Simulation summary

Sc₄Sb₃Te (Pm3̄m, cubic) / r2SCAN+rVV10 / mean linear thermal expansion at 300 K in the full quasi-harmonic approximation by r2SCAN: 11.7 10⁻⁶/K / share of the positive part of the expansion at 300 K that modes with a negative Grüneisen parameter cancel, by r2SCAN with dispersion forces: 2 %